Computed values

When the reaction Si-O + HCl → Si-Cl + H-O of one molecule with one Si-O bond in borophosphosilicate glass (Si28B6P4O75, B:P:Si = 3:2:14) (product structure from scission of a representative 1.61 Å bond in a 150° Si–O–Si bridge, target Si originally bound to 4 O, departing O to 2 Si) is calculated with r2SCAN+rVV10 (remark: the glass is a bond-switching model), the Bader charge of the attacked Si is 3.21 e, the Bader charge of the leaving O is -1.45 e, the Bader charge of the molecule's Cl is -0.75 e and the Bader charge of the transferred H is 0.65 e. When the reaction Si-O + HBr → Si-Br + H-O of one molecule with one Si-O bond in HfSiO4 in non-crystalline form (at one 1.6 Å bond picked for a low transition state and for a low product, with the attacked Si bonded to 4 O, and the leaving O to 2 Si at an angle of 130° to the bond, in the product) is calculated with r2SCAN+rVV10 (remark: a learned potential made the glass; the attacked bond doesn't fully break), the Bader charge of the attacked Si is 3.15 e, the Bader charge of the leaving O is -1.53 e, the Bader charge of the molecule's Br is -0.69 e and the Bader charge of the transferred H is 0.66 e. We ran r2SCAN+rVV10 on the reaction Si-N + H2S → Si-SH + H-N of one molecule with one Si-N bond in a-SiOCN containing 11 at.% H (Si40O40N18C10H14 cell) (at one 1.74 Å bond picked for a low transition state, with the attacked Si bonded to 1 O, 1 N and 2 C, and the leaving N to 1 H and 2 Si at angles of 113° and 121° to the bond, at the transition state) (remark: the glass is a bond-switching model; the attacked bond doesn't fully break) and found that its Bader charge of the attacked Si is 2.93 e, its Bader charge of the leaving N is -1.81 e, its Bader charge of the molecule's S is -0.52 e and its Bader charge of the transferred H is 0.46 e. We ran r2SCAN+rVV10 on the reaction Si-O + H2 → Si-H + H-O of one molecule with one Si-O bond in amorphous Zn2SiO4 (at one 1.62 Å bond picked for a low transition state, with the attacked Si bonded to 4 O, and the leaving O to 1 Si and 2 Zn at angles of 120° and 141° to the bond, before the molecule comes) (remark: a learned potential made the glass) and found that its Bader charge of the attacked Si is 3.23 e and its Bader charge of the leaving O is -1.49 e. When the reaction Si-CH3 + CH3OH → Si-OCH3 + CH4 of one molecule with one Si-CH3 bond in amorphous hydrogenated silicon carbide (a-SiC:H) containing 42 at.% hydrogen (Si40C44H60 model) (at one 1.85 Å bond picked for a low transition state, with the attacked Si bonded to 4 C, and the leaving C to 3 H and 1 Si at angles of 105°, 111° and 116° to the bond, before the molecule comes) is calculated with r2SCAN+rVV10 (remark: the glass is a bond-switching model), the Bader charge of the attacked Si is 2.78 e and the Bader charge of the leaving C is -0.76 e. When the reaction Si-CH3 + HBr → Si-Br + CH4 of one molecule with one Si-CH3 bond in carbon-doped oxide (SiCOH) with one CH3 for every three Si (amorphous Si30C10O55H30 model) (post-reaction structure, single representative site, starting from Si-C length 1.83 Å, attacked Si coordination 3 O + 1 C, leaving C coordination 3 H + 1 Si, angles at C of 109, 111 and 112 deg to the bond) is calculated with r2SCAN+rVV10 (remark: the glass is a bond-switching model), the Bader charge of the attacked Si is 3.16 e and the Bader charge of the molecule's Br is -0.71 e. When the reaction Si-O + HCl → Si-Cl + H-O of one molecule with one Si-O bond in amorphous SiO2 of low density (at one 1.62 Å bond picked as typical, with the attacked Si bonded to 4 O, and the leaving O to 2 Si at an angle of 129° to the bond, with the molecule beside it, before it reacts) is calculated with r2SCAN+rVV10 (remark: the glass is a bond-switching model), the Bader charge of the attacked Si is 3.26 e, the Bader charge of the leaving O is -1.63 e, the Bader charge of the molecule's Cl is -0.31 e and the Bader charge of the transferred H is 0.32 e. We ran r2SCAN+rVV10 on the reaction Si-N + HCl → Si-Cl + H-N of one molecule with one Si-N bond in Hf2Si2O5N2 in non-crystalline form (at one 1.7 Å bond picked for a low transition state, with the attacked Si bonded to 3 O and 1 N, and the leaving N to 2 Si and 2 Hf at angles of 88°, 121° and 142° to the bond, in the product) (remark: a learned potential made the glass; the attacked bond doesn't fully break) and found that its Bader charge of the attacked Si is 3.18 e, its Bader charge of the leaving N is -1.97 e, its Bader charge of the molecule's Cl is -0.74 e and its Bader charge of the transferred H is 0.44 e.